HSE06 gives substitutional Rb on the Ba site (Rb_Ba) in BaPt₃Cu₂ (P6/mmm) (substitution level 1/6) a density of states within about 0.4 eV of the Fermi energy of 0.290 states/eV per atom.
r²SCAN predicts that substitutional Ge on the Ga site (Ge_Ga) in NiGaF₆ (R3̄) (substitution level 1/4) has a density of states within about 0.4 eV of the Fermi energy of 0.173 states/eV per atom, a spin polarization P close to the Fermi level of -97.64 %, a total magnetization of the cell of 11 μ_B and a maximum site-projected spin moment of 2.216 μ_B.
r²SCAN predicts that substitutional La on the Y site (La_Y) in YNi₃Si₂ (P6₃/mmc) (16.7% La doping) (remark: doubtful: differences from other cells or methods may come from unequal k-meshes, smearings or other settings) has a density of states within about 0.4 eV of the Fermi energy of 0.560 states/eV per atom.
rVV10 gives HfZrVTeSe5 (P1) a density of states within about 0.4 eV of the Fermi energy of 0.489 states/eV per atom, a spin polarization P close to the Fermi level of 65.25 %, a maximum site-projected spin moment of 1.393 μ_B and a ΔH_mix relative to HfZrVTe₆ (R3) and HfZrVSe₆ (R3) of 2.661 meV per atom.
PBEsol gives a neutral O interstitial defect (Oᵢ) in Sc₂PdCu (Fm3̄m) (simulation box of 32 atoms) a density of states within about 0.4 eV of the Fermi energy of 0.716 states/eV per atom.
HSE06 predicts that Pb2Sn3HgTe6 (P-1) has a density of states within about 0.4 eV of the Fermi energy of 0.256 states/eV per atom.
optPBE-vdW gives Ta₄NbW₁₁ (P4̄m2) a density of states within about 0.4 eV of the Fermi energy of 0.483 states/eV per atom.
HISS gives substitutional Hf on the Sc site (Hf_Sc) (site 1 of 4) in Sc₉ZrIn₂ (P4/mmm) (substitution level 1/18) a density of states within about 0.4 eV of the Fermi energy of 0.901 states/eV per atom.
r2SCAN+SOC predicts that a neutral missing C atom (V_C) in Hf₂Nb₂CN₃ (P2/m) (simulation box of 32 atoms) has a density of states within about 0.4 eV of the Fermi energy of 0.369 states/eV per atom.
r2SCAN+D3(BJ) gives neutral antisite Mo on the Ti sublattice (Mo_Ti) in Ti₂MoCu (Fm3̄m) (simulation box of 32 atoms) a density of states within about 0.4 eV of the Fermi energy of 0.791 states/eV per atom.
r²SCAN gives a neutral missing O atom (V_O) in Sr₂TiAlO₆ (Fm3̄m) (simulation box of 40 atoms) a density of states within about 0.4 eV of the Fermi energy of 0.318 states/eV per atom.
rMS-RPBEl gives substitutional Fe on the Ru site (Fe_Ru) in Ru₂AlSi (P4/mmm) (substitution level 1/16) a density of states within about 0.4 eV of the Fermi energy of 0.449 states/eV per atom.